DFT results

At the rev-vdW-DF2 level, the reaction Rh(CH2CHCH)* → Rh* + CH2CHCH* on Rh(111) shows a d_TS(Rh-C), breaking bond of 2.67 Å, a magnitude of the imaginary frequency at the transition state in the rigid-slab approximation of 143 cm-1, a net atomic Bader charges summed over the adsorbate in the transition state of -0.25 e and a ΔZPE‡ (forward) of -0.04 eV.